Calculated properties

According to r2SCAN+rVV10, the etch step *NH2 + *NH → *N + NH3(g) (NH3 forming from NH2 and a neighbouring NH; once the site has reacted with 3 HF) on clean ZrN(100) slab (1.36 nm² supercell) (remark: not checked against measurements; a higher saddle may lie on the way; its electronic state is in doubt; the initial surface may have a lower form; the saddle covers only a later part of the step; the saddle covers only part of the step) has an ETS − E_products(ads) of 1.24 eV. At the B3LYP-D4/C-PCM level, the aqueous cleavage of the Si-N bond of Si(NH2)2(OH)-NHSiH3 (a cluster model of silicon nitride) by F⁻ (6 further explicit waters, etchant at 1 mol/L, associative path) (remark: this method missed its lab check; ωB97M-V's Si-N barriers are far below those from measured etch rates) shows a Gibbs free energy increase at 25 °C between the two points that define the ωB97M-V barrier of 63.4 kJ/mol. According to r²SCAN, a Ga atom (bonded to 5 O; 2.54 Å from the defect) at interstitial H (charge -1; as H on metal; nearest metals Ga at 1.6 Å, Ga at 2.5 Å, Zn at 2.7 Å, Ga at 2.8 Å and Zn at 3.0 Å) in amorphous Ga-Zn-O with Ga:Zn = 1:1 (remark: not checked against measurements; a learned potential made the glass; usually not the lowest form at this charge; includes a lasting rearrangement of the glass; without the cell's charged background, about 0.2 eV higher per unit of positive charge; with the core hole its sign may differ) has an initial-state contribution to the Ga 1s binding energy shift from the average over Ga atoms in the defect-free film of -0.63 eV and a change in the atom's initial-state Ga 1s binding energy on introducing the defect of -0.20 eV. At the r2SCAN+rVV10 level, polar orthorhombic HfO₂ (space group Pca2_1) with 6.25% of the cations replaced by Mg and 12.5% by Nb (zero stress, single Hf₂₆Nb₄Mg₂O₆₄ SQS, homogeneous polarization switching via Pbcm, O ions crossing the cation planes) (remark: not checked against measurements) shows a barrier height for polarization switching of 158.7 meV per formula unit, an E_reversed − E_initial (dopants fixed in place) of 4.8 meV per formula unit and a spontaneous polarization Ps (half the switched charge along c) of 69.5 μC/cm2. At the r2SCAN+rVV10 level, the (-201) surface of β (C2/m) Ga2O3 (Δμw = -1.5 eV relative to an isolated H2O molecule at 0 K, most stable of the terminations sampled) (remark: this method missed its lab check) shows a surface free energy of 1.20 J/m^2. At the r2SCAN+rVV10 level, the reaction O-H* + V(NMe2)4 → O-V(NMe2)3* + HNMe2 (first ligand exchange) on hydroxylated (101) surface of α-cristobalite SiO₂, 4.9 OH nm⁻², all single silanols (1.63 nm² supercell) (remark: not checked against measurements) shows an E_ads before reaction (negative = bound) of -0.98 eV, an energy of reaction between isolated reactants and isolated products of -1.00 eV, an energy of reaction from isolated reactants to isolated products, at the best site identified of -1.29 eV, a reaction energy ΔE, separated reactants → adsorbed products (before desorption) of -1.30 eV and a desorption energy E_des (gaseous product) of 0.30 eV. At the HSE06 on r2SCAN geometries level, an O atom (bonded to 1 Ga and 2 Zn; 3.19 Å from the defect) at interstitial H (charge -1; as a hydroxyl; nearest metals In at 2.4 Å, Zn at 2.4 Å, In at 2.5 Å, Ga at 2.6 Å and In at 3.1 Å) in amorphous indium gallium zinc oxide with an atomic ratio of In:Ga:Zn = 3:2:1 (remark: such values missed their lab check; a learned potential made the glass; metals trap two of the electrons, and in HSE06 such forms are almost never as stable as charge +1; the sign means little, as η is near 1) shows a ¹⁷O quadrupolar coupling constant C_Q of 4.30 MHz. According to r²SCAN, O_i near the SiO₂/Si₀.₅Ge₀.₅(001) interface, Si₀.₅Ge₀.₅ coherently strained to Si (7.0 Å into the Si0.5Ge0.5 from interface 2, bonded to 2 Si at charge 0) (remark: one site in one model; shallow levels aren't counted) has an equilibrium defect charge state across the full band gap of Si₀.₅Ge₀.₅ of 0.00 e. At the r2SCAN ΔSCF on r2SCAN+rVV10 geometries level, a surface Ta atom (bonded to 10 Ta, and to O of the adsorbate; 0.1 Å above the adsorbate-free surface's top heavy atom; one of 3 alike) beside adsorbed atomic O on bare Ta(110) surface (adsorbed at an areal density of 0.81/nm²) shows a Ta 4f7/2 core-level binding energy (CLBE, Fermi-level reference, aligned to one measured peak) of 22.38 eV, a binding energy offset of the tantalum 4f7/2 photoemission peak from the substrate's own peak of 0.81 eV, an initial-state Ta 4f7/2 chemical shift referenced to the substrate signal of 0.91 eV and a final-state contribution to the Ta 4f7/2 core-level shift relative to the substrate peak of -0.10 eV. According to rev-vdW-DF2//r2SCAN+rVV10, the removal of one surface atom as GeBr2(g) on Ge(111), with one H on each top Ge atom, after replacing 2.4 H per nm² by Br (1.25 nm² cell) (remark: not checked against measurements; an upper bound) has an energy required for removal at the least strongly held site found, any ligands being taken from the surface of 3.81 eV. At the DFT-LDA level, polar orthorhombic ZrO₂ (space group Pca2_1) with 3.12% of the cations replaced by Zn and 3.12% by Mo (zero stress, single Zr₃₀ZnMoO₆₄ SQS, homogeneous polarization switching via Pbcm, O ions crossing the cation planes) (remark: the same calculation in r2SCAN+rVV10 missed its lab check; real films switch at far lower fields) shows a forward intrinsic coercive field (maximum-slope estimate from the switching path) of 14.0 MV/cm and an intrinsic coercive field from max. dE/dP along the path, backward switching of 13.9 MV/cm. At the r2SCAN+rVV10//rev-vdW-DF2 level, the reaction cyclo[C(CH3)(SiH2)CHCHCHCH]* → cyclo[C(CH3)(SiH)CHCHCHCH]* + H* on Si-terminated ZrSi2(021) (axes c < a < b) (remark: the same calculation in rev-vdW-DF2 missed its lab check; the barrier may be too low, as DFT didn't follow the whole path) shows an activation energy from the adsorbed reactant of 0.70 eV. At the r2SCAN on HSE06 geometries level, a substitutional scandium impurity at the lanthanum site (ScLa) in hexagonal La₂O₃ (charge +1, spin 1/2, about Cs symmetry, nucleus: O with 1 Sc at 2.01 Å and 3 La at 2.45 to 2.62 Å, 3.01 Å from the atom with the most spin, mean of 2 alike) (remark: in a test radical the isotropic part was over 25% off the all-electron value) shows a ¹⁷O isotropic hyperfine coupling constant of -9.08 MHz and an anisotropic ¹⁷O hyperfine coupling constant b (A∥ = a + 2b) of -10.4 MHz. According to r²SCAN, cleavage fracture on (111) planes in cubic NiGa (Pm3̄m) (cleaved between atomic layers 0.83 Å apart, one surface Ga-terminated and the other Ni-terminated) has a rigid decohesion energy at an opening of 0.15 Å of 0.105 J/m^2, a rigid decohesion energy at an opening of 0.3 Å of 0.339 J/m^2, a rigid decohesion energy at an opening of 0.45 Å of 0.632 J/m^2, a rigid decohesion energy at an opening of 0.55 Å of 0.840 J/m^2, a rigid decohesion energy at an opening of 0.6 Å of 0.946 J/m^2 and a rigid decohesion energy at an opening of 0.8 Å of 1.361 J/m^2. According to HISS, Cu on Si's site in zinc-blende SiGe (F-43m) (an ordered alloy, net spin 1 μB at charge 0 and 0 μB at charge -1) (remark: the spin is unsure; a lower electronic state was found; other motions may carry the capture; the carrier changes its orbital on the way; such barriers missed their lab check, and real ones can be far lower) has a Marcus-theory energy barrier to electron capture, initial charge 0 of 0.77 eV. According to RPBE//rev-vdW-DF2, H₂* → 2 H* on CH₂CHCH₂-precovered Ru(0001) (2.9 CH₂CHCH₂/nm²) (supercell area of 1.02 nm²) has an activation energy from the adsorbed reactant of 0.07 eV, a reverse activation barrier from the separately adsorbed products of 0.63 eV, a TS energy vs. gas-phase reactant of -0.04 eV and a transition-state destabilisation relative to the clean surface, both energies referenced to the gas (positive = less stable) of 0.21 eV. According to r²SCAN, Ir on Si's site in RhSi (Pnma) (rich limits set by the pure elements or spontaneous vacancies, ignoring other compounds) (remark: not checked against measurements; may not be converged with the cell's size) has a solution energy of Ir under Rh-rich conditions, relative to bulk Ir of 2.05 eV and a solution energy of Ir under Si-rich conditions, relative to bulk Ir of 3.74 eV. At the PBEsol on HSE06 geometries level, a substitutional niobium impurity at the hafnium site paired with a substitutional lanthanum impurity at the hafnium site (NbHf–LaHf) in monoclinic HfO₂ (P2₁/c) (q = -1, S = 1/2, approximately C1 symmetry) shows a total net spin on hafnium atoms of 0.09 electrons, a total net spin on lanthanum atoms of 0.00 electrons, a total net spin on niobium atoms of 0.67 electrons and a total net spin on oxygen atoms of 0.24 electrons. At the HSE level, a substitutional antimony impurity at the tin site paired with a substitutional aluminum impurity at the tin site (SbSn–AlSn) in rutile SnO₂ (P4₂/mnm) (charge +1, spin 1/2, about C1 symmetry, nucleus: Sn with 6 O at 2.06 to 2.09 Å, 3.67 Å from the atom with the most spin) shows a Voronoi atomic spin population ρ of -0.001 electrons. At the DD-PBE0 on HSE06 geometries level, oxygen in an interstitial position paired with a substitutional gallium impurity at the silicon site (Oᵢ–Ga_Si) in 4H-SiC (4H polytype, charge 0, spin 1/2, on the quasi-cubic site of Si, about Cs symmetry, nucleus: Ga with 3 C at 1.94 to 1.96 Å and 1 O at 2.01 Å, part of the defect, 2.45 Å from the atom with the most spin) (remark: rough, as it's sensitive to the k-mesh; the isotropic part lacks core polarization) shows an A_iso(⁶⁹Ga) of -26.7 MHz and an anisotropic part (A∥ − a_iso)/2 of the ⁶⁹Ga hyperfine interaction of 4.41 MHz. At the r²SCAN level, a regular As-As bond with added O near the interface of Al2O3 on As-terminated GaAs(001) (1.0 Å into the GaAs from interface 1, the upper As-terminated (001) face of GaAs against Al2O3) (remark: one site in one model; the passivant doesn't stay bonded at the defect; includes a wider rearrangement of the stack; not checked against measurements) shows an O binding energy Eb (free-atom reference, positive if bound, EF at GaAs midgap) of 5.21 eV and an energy gain on capture of a neutral O atom from vacuum (Fermi level at the GaAs conduction-band minimum, positive if exothermic) of 6.06 eV. According to ωB97X-D3(BJ), the gas-phase protolysis Ir(acac)(cod) + H2O2 → Ir(OOH)(cod) + Hacac (Hacac: acetylacetone (enol), acac: acetylacetonate, cod: 1,5-cyclooctadiene) has a d(Ir-O) for the reacting bond of reactant 1 of 2.06 Å, a MBO of the reacting Ir–O bond in reactant 1 of 0.87, a Hirshfeld atomic charge on iridium in reactant 1 of 0.20 e, a bond distance d(H–O) (reactant 2, reacting bond) of 0.97 Å and a MBO(H–O) for the reacting bond in the second reactant of 0.98. At the HSE06 on r2SCAN geometries level, a Zn atom (bonded to 5 O; to 4 O without the defect; 2.41 Å from the defect) at interstitial H (charge -1; as a hydroxyl; nearest metals Zn at 2.4 Å, Zn at 2.5 Å, Zn at 2.6 Å, Zn at 2.6 Å and Zn at 2.8 Å) in amorphous Ga-Zn-O with Ga:Zn = 1:5 (remark: such values missed their lab check; a learned potential made the glass; it may ionize in a larger cell; metals trap two of the electrons, and in HSE06 such forms are almost never as stable as charge +1; includes a lasting rearrangement of the glass) shows a zinc-67 quadrupolar coupling C_Q of -16.1 MHz. At the r2SCAN on HSE06 geometries level, Ga on Hf's site next to W on Hf's site in HfZrO4 (Pc) (polar orthorhombic phase, Hf and Zr in alternate (001) planes, charge -2, spin 3/2, about C1 symmetry, nucleus: Hf with 7 O at 2.04 to 2.26 Å, 3.43 Å from the atom with the most spin) (remark: hardly checked against measurements for such a metal; the isotropic part lacks core polarization) shows an A_iso(¹⁷⁷Hf) of 4.23 MHz and an axial part (A∥ − A_iso)/2 of the ¹⁷⁷Hf hyperfine tensor of 0.17 MHz.